Formula & Case & Theory & Remark & ¹⁷O NMR quadrupolar coupling parameter C_Q [MHz] \\
\hline
am-InGaZnO$_4$ & O atom (bonded to 1 Ga and 3 Zn; 3.55 Å from the defect) at an O vacancy (charge +2; the missing O was bonded to 1 In, 1 Ga and 2 Zn; nearest metals Ga at 2.0 Å, Zn at 2.1 Å, Zn at 2.2 Å, In at 2.4 Å and Ga at 3.5 Å) & HSE06 on r2SCAN geometries & such values missed their lab check; a learned potential made the glass & -2.64 \\